Calculated properties

Task: estimate the r²SCAN result for orthorhombic Hg2BeTe3 (Cmc2_1, no. 36) (remark: without LO-TO splitting).
Answer: highest optical phonon frequency at Γ 433 cm-1

Q: What does r²SCAN give for monoclinic Al5As3S3 (Cm, no. 8)?
A: The net spin moment is 0.0 μB/atom.

Task: estimate the r2SCAN+rVV10 result for monoclinic Cu2ZnSnTe3Se(1 0 0) surface (Cm, no. 8).
Answer: γ_surf 0.5 J m⁻²

Q: What does r2SCAN+rVV10 give for the (31-1) surface of BiTeSe3 (P21/m) (remark: perhaps lowered by a distortion)?
A: The γ_surf is 0.2 J m⁻².

Q: What does r2SCAN with the coupling to phonons give for orthorhombic Hf4GaC2 (Cmcm, no. 63)?
A: The linear specific heat coefficient at the r2SCAN level is 9.53 mJ/(mol K²).

As measured, CaSiO3 (P-1) has a density of 2.899 g/cm³ (pseudowollastonite (triclinic), 298 K).
Task: estimate the r2SCANh result for wollastonite (CaSiO3) (P-1).
Answer: computed smallest direct band-gap energy Eg,dir 6.62 eV, calculated density 2.93 g/cm3 and energy relative to competing phases -28 meV/atom

Task: estimate the Boltzmann equation in r2SCAN result for orthorhombic NaNb3O6 (Immm, no. 71) (temperature: 300).
Answer: mean relative phonon linewidth at 300 K (BTE, r2SCAN) 1.64 % and coherence fraction κC/(κP + κC) at 300 K from r2SCAN BTE calculations 5.29 %

Task: estimate the r2SCAN+rVV10, from the optical spectrum result for tetragonal LiY3Te4 (I4/mmm, no. 139).
Answer: plasma frequency of the conduction electrons 3.85 eV

Task: estimate the HSE06 result for monoclinic Bi3FeMo2O12.
Answer: computed bandgap 3.6 eV

Q: What does G0W0@r2SCAN, with spin-orbit coupling where it matters, averaged at 300 K, over all directions give for cubic BeTe (F-43m, no. 216)?
A: The direction-averaged hole mass from G0W0 is 0.359 mₑ.

Q: What does HSE06 give for monoclinic Sc2(TeO3)3 (P2_1/c, no. 14)?
A: The computed smallest direct band-gap energy Eg,dir is 4.74 eV.

Q: What does r²SCAN give for orthorhombic Ta4SiC2 (Cmcm, no. 63)?
A: The rms group velocity of electrons at the Fermi energy is 3.94 10⁵ m/s, the ωp,a is 3.28 eV, the plasma frequency ωp along b is 2.90 eV and the Drude plasma frequency for E ∥ c is 2.91 eV.